Calculated properties

Q: What does r2SCAN+rVV10 give for Cs2Ge3Br8 (space group C2/m)?
A: The VB1–VB2 splitting is 0.01 eV.